DFT (r2SCAN) gives WSi<sub>2</sub> (C11b) (211) twin boundary with Ni on W sites (solute on the roomiest W site, 0.85 nm² of boundary per solute atom) (remark: not checked against measurements) a segregation energy from a substitutional site in bulk WSi2 (negative if bound) of -0.43 eV.
DFT-PBEsol gives an Ru atom replacing Si at the coincident-lattice interface between tetragonal WSi<sub>2</sub>(110) and the Si-terminated (111) face of 3C-SiC (A = 0.71 nm² per solute, coincidence lattice of 4:9 surface meshes, azimuthal rotation 0.2°, SiC strained by -1.7% and -2.5%) (remark: not checked against measurements; an idealized interface, with no sites tried inside the SiC) a segregation energy from a substitutional site in bulk WSi2 (negative if bound) (most stable site) of -2.94 eV.